{"formula": "MgGdGe2", "sg": "I41/amd", "xc": "PBE+U", "cell volume per atom [Å3/atom]": 21.8}